Calculated properties

BrCl (Cmcm, orthorhombic) | HSE06 | calculated energy gap: 3.0 eV
Rb₂MgH₂F₂ (I4/mmm, tetragonal) | HSE06 | calculated energy gap: 4.6 eV
C₅H₆NO₃P (Pna2₁, orthorhombic) | HSE06 | calculated energy gap: 4.7 eV
CaHfV2O8 (I-4m2) | HSE06 | calculated energy gap: 4.1 eV